According to PBE0-D3(BJ)//ωB97X-D3(BJ), gaseous SiI3 (name: triiodosilyl radical) has an adiabatic IP of 7.29 eV.
At the LC-ωPBE-D3(BJ)/SMD//B3LYP-D4 level, Si–O bond cleavage in SiF3-OGe(OH)3 (a cluster model of SiGe oxide) by HF and H3O⁺ in aqueous solution (associative mechanism, 3 additional explicit waters, preformed etchant complex at 1 mol/L) (remark: this method missed its lab check; in ωB97M-V/SMD it lies below a neighboring minimum, so is no barrier from that side) shows a free energy of the third activated complex (H transfer) relative to the sum of the individual reactant free energies at 25 °C of 19.4 kJ/mol.
At the DFT-r2SCAN level, an O atom (bonded to 4 Zn; 3.11 Å from the defect) at an O vacancy (charge 0; the missing O was bonded to 1 In and 3 Zn; nearest metals Zn at 1.7 Å, Zn at 1.8 Å, Zn at 2.1 Å, In at 2.2 Å and Zn at 2.9 Å) in amorphous In-Zn mixed oxide with a molar In-to-Zn ratio of 1:5 (remark: not checked against measurements; a learned potential made the glass; it may ionize in a larger cell; with the core hole its sign may differ) shows an initial-state O 1s core-level shift (CLS) from the mean O binding energy in the defect-free film of 0.47 eV and an initial-state ΔBE(O 1s) vs. the same atom without the defect of -0.01 eV.
According to harmonic transition-state theory on rev-vdW-DF2, the dissociation of adsorbed SiH2Br2 into adsorbed SiH2Br and Br on W(110) (remark: this method missed its lab check on barriers; it probably has a faster way to split; further bonds break past the saddle) has a log10 of the forward rate constant in s⁻¹ at 200 °C of 12.0, a log10 of the forward rate constant in s⁻¹ at 300 °C of 12.1, a log10 of the forward rate constant in s⁻¹ at 400 °C of 12.3, a log10 of the backward rate constant in site⁻¹ s⁻¹ at 300 °C and unit coverages of 3.5 and a log10 of the reactive sticking probability at 300 °C of 0.0.
According to HSE06-D3(BJ)//r²SCAN+rVV10, the etch step *ZrF4 + HCl(g) → *ZrF4-Cl + H (on 1 O) (HCl splitting its H-Cl bond) on fluorinated monoclinic ZrO2(-111), with 18.0 F per nm² (at a site with one Zr that starts bonded to O at 1.97, O at 1.99, O at 2.24, F at 2.02, F at 2.07, F at 2.16 and F at 2.36 Å, 1.33 nm² cell) (remark: not checked against measurements; the product is barely a minimum; the surface is metastable, as it has a lower form) has a reaction energy from separated reactants to product of 1.05 eV.
At the DFT-r2SCAN level, an In atom (bonded to 6 O at 2.19 to 2.42 Å) in amorphous multicomponent oxide with In, Ga and Zn cations in a mole ratio of 5:1:6 (quenched structure 3, no defects) (remark: such values missed their lab check, which had only other elements; a learned potential made the glass) shows a ¹¹⁵In quadrupolar coupling constant C_Q of 108 MHz and an asymmetry parameter of the nuclear quadrupole interaction of 0.84.
According to harmonic transition-state theory on optB88-vdW//rev-vdW-DF2, H transfer from adsorbed NH3 to adsorbed acac, giving Hacac* + NH2*, on Ru(0001) (Hacac: acetylacetone (enol), acac: acetylacetonate) (remark: the same calculation in rev-vdW-DF2 missed its lab check on barriers; a lower minimum lies just before the saddle) has a log10 of the forward rate constant in s⁻¹ at 200 °C, per site at unit coverages of 1.7, a log10 of the forward rate constant in s⁻¹ at 300 °C, per site at unit coverages of 3.5 and a log10 of the forward rate constant in s⁻¹ at 400 °C, per site at unit coverages of 4.8.
According to LAK on r²SCAN geometries, an O atom (bonded to 1 Ga and 2 Zn; 3.23 Å from the defect) at an O vacancy holding one H (charge -1; as H on metal; the missing O was bonded to 1 In and 3 Zn; nearest metals Zn at 1.6 Å, Zn at 1.8 Å, In at 2.0 Å, Zn at 2.1 Å and Zn at 3.5 Å) in amorphous In-Ga-Zn oxide (In:Ga:Zn = 1:1:4) (remark: such values missed their lab check; a learned potential made the glass; it may ionize in a larger cell; metals trap two of the electrons, and in HSE06 such forms are almost never as stable as charge +1) has a ¹⁷O quadrupole coupling C_Q (eQV_zz/h) of 4.73 MHz.
According to HSE06-D3(BJ)//r²SCAN+rVV10, the etch step F2(g) → F (on a further Si and a further Si) + F (on its neighbour Si), with the surface's Si-Si parted (the first reaction of F2 near the Ge-Si dimer bond of (*Si)2(*SiH)GeH; Ge in place of the reacting Si atom) on Si(100)-(2×1), with one H on each dimer atom (1.18 nm² cell) (remark: not checked against measurements) has a reaction energy from the separated reactants to the product of -5.70 eV.
According to PBE0-D3(BJ)//ωB97X-D3(BJ), the gas-phase dissociative electron attachment e⁻ + CoCp(NH3) → CoCp⁻ + NH3 (remark: not checked against measurements; a structure keeps a stray imaginary mode) has a thermochemical reaction threshold ΔE(0 K) of 0.51 eV.
At the LAK ΔSCF on r²SCAN geometries level, an O atom (of a hydroxyl; neighbours Zn at 1.95 Å (which has 4 O), Zn at 2.11 Å (5 O), In at 2.35 Å (5 O); H at 0.972 Å; 0.97 Å from the defect) at interstitial H (charge -1; as a hydroxyl; nearest metals Zn at 2.4 Å, Zn at 2.5 Å, In at 2.7 Å, In at 2.8 Å and Ga at 3.2 Å) in amorphous InGaZnO4 cooled from the melt at 270 K/ps (remark: a learned potential made the glass; metals trap two of the electrons, and in HSE06 such forms are almost never as stable as charge +1; without the cell's charged background, about 0.2 eV higher per unit of positive charge) shows a XPS chemical shift ΔEb of the O 1s level relative to its mean in the defect-free film of 1.52 eV.
According to DFT-r2SCAN, an O atom (bonded to 1 In and 2 Ga; 2.47 Å from the defect) at interstitial H (charge +1; as a hydroxyl; nearest metals Ga at 2.4 Å, In at 2.6 Å, Ga at 2.9 Å, In at 3.0 Å and In at 3.2 Å) in amorphous In-Ga mixed oxide with a molar In-to-Ga ratio of 1:1 (remark: not checked against measurements; a learned potential made the glass; without the cell's charged background, about 0.2 eV higher per unit of positive charge; with the core hole its sign may differ) has an initial-state O 1s core-level shift (CLS) from the mean O binding energy in the defect-free film of 0.20 eV and an initial-state ΔBE(O 1s) vs. the same atom without the defect of 0.24 eV.
At the dielectric-dependent range-separated hybrid r²SCAN level, a vacancy of Se in unsupported monolayer SnSe in the puckered phase shows a most stable charge state for EF at midgap of 0.00 e, an upper end of the range of stable charges of 2 e and a most negative thermodynamically stable charge of -2 e.
According to r²SCAN+rVV10, the reaction Ru(EtCp)2 → Ru(EtCp)* + EtCp* (Ru(EtCp)2 = bis(ethylcyclopentadienyl)ruthenium) on amorphous HfO2 with 6.7 OH per nm² (1.19 nm² cell) (remark: this method missed its lab check on barriers; one patch of a glass that a learned potential made; the saddle may be that of another motion) has a TS energy relative to separated reactants of 1.72 eV.
According to r²SCAN+rVV10, one indium atom on an unsupported, defect-free monolayer of InSe (adsorption site, 64-atom periodic sheet) (remark: the spin state depends on the k-mesh) has an E_HOMO − E_vac (atom side) of -3.86 eV and a LUMO energy referenced to vacuum at the atom-bearing face of -3.80 eV.
At the HSE06-D3(BJ)//r²SCAN+rVV10 level, the ligand transfer O* + PCl3 → O-PCl2* + Cl*, which hands Cl to a top Mo atom (originally bonded to 6 O) on bare (010) surface of α-MoO3 (A = 1.29 nm² per surface cell) (remark: not checked against measurements; a structure isn't fully relaxed; its electronic state is in doubt; the slab may be too thin) shows a reaction energy from the separated reactants to the product of -0.76 eV.